Simulation summary

According to RPA@PBEsol, NbPt in P4/mmm (remark: doubtful: it includes the strain energy of another functional's geometry) has a formation energy per atom of -0.70 eV per atom.
At the SCAN+rVV10 level, ordered Mg0.25Cd0.5Zn0.25Te in R3m shows a calculated lowest direct band-gap energy E_dir of 1.205 eV.
At the RPA@r²SCAN level, Ca2RuGaN in P4/mmm shows a formation energy per atom of -0.43 eV per atom.
According to optB86b-vdW, Zn2As2O7 in C2/m (remark: doubtful: it includes the strain energy of another functional's geometry) has a formation energy per atom of -1.41 eV per atom.
At the AFQMC level, ordered Rb0.5Na0.5BeP in P4mm shows an E_coh of 3.154 eV per atom.
According to DFT (PBEsol), In3V2NiSe6 in P-62m (remark: doubtful: the cell and its end members may not have kept one structure) has an enthalpy of mixing ΔH_mix from the P-6m2 end members InVSe2 and InNiSe2 of 66.06 meV/atom.
At the PET-OMAD-S (machine-learned potential) level, LaRu2Zn2C in P4/mmm shows a K0 of 153 GPa.
According to r²SCAN+rVV10, ordered AlSiTe0.75S0.25 in Pm has a calculated VBM–CBM gap of 1.15 eV.